Calculated properties

With r2SCAN+U, we obtain for monoclinic CaNi<sub>3</sub>(P<sub>2</sub>O<sub>7</sub>)<sub>2</sub> in P2<sub>1</sub>/c (temperature: 600 K) an a-axis lattice thermal conductivity of a single 100 nm grain of 1.8 W/(m·K), an intragranular κ<sub>lat</sub> along the b axis (grain size 100 nm) of 1.7 W/(m·K) and a grain-interior phonon thermal conductivity parallel to c at 100 nm grain size of 1.8 W/(m·K).
Calculations on tetragonal copper cadmium oxide Cu<sub>2</sub>CdO<sub>4</sub> in I4<sub>1</sub>/a (temperature: 600 K) with r2SCAN yield an a-axis lattice thermal conductivity of a single 100 nm grain of 3.1 W/(m·K), an intragranular κ<sub>lat</sub> along the b axis (grain size 100 nm) of 3.1 W/(m·K) and a grain-interior phonon thermal conductivity parallel to c at 100 nm grain size of 4.1 W/(m·K).
Calculations on Mg2NbN3 in C2/c (at 600 K) with r2SCAN yield an a-axis lattice thermal conductivity of a single 100 nm grain of 7.6 W/(m·K), an intragranular κ<sub>lat</sub> along the b axis (grain size 100 nm) of 4.2 W/(m·K) and a grain-interior phonon thermal conductivity parallel to c at 100 nm grain size of 8.3 W/(m·K).
Calculations on triclinic RbH<sub>3</sub>P<sub>2</sub>O<sub>6</sub> in P-1 (temperature: 300 K) with r2SCAN yield an a-axis lattice thermal conductivity of a single 100 nm grain of 1.0 W/(m·K), an intragranular κ<sub>lat</sub> along the b axis (grain size 100 nm) of 1.3 W/(m·K) and a grain-interior phonon thermal conductivity parallel to c at 100 nm grain size of 0.72 W/(m·K).